Computed values

[r²SCAN] MoW2Rb6O12 in C2/m: magnetization M = 0.0 Bohr magnetons per atom
[HSE06] AlCd2Cl5 in I222: calculated smallest valence-to-conduction band separation at the same k-point = 3.27 eV
[r²SCAN] Rb2Po2O5 in P21/c: calculated energy gap = 1.6 eV
[HSE06] InPb2SbO6 in R3: average volume per atom = 14 Å³ per atom
[r²SCAN] Sn3RhRu2Hf3 in P-62m: enthalpy of formation = -0.6 eV per atom
[r²SCAN] Rh2BH in P63/mmc: enthalpy of formation = -0.2 eV per atom
[r²SCAN] GaZrRu2 in Fm-3m: magnetization M = 0.0 Bohr magnetons per atom
[r²SCAN] PtLu in Pm-3m: magnetization M = 0.0 Bohr magnetons per atom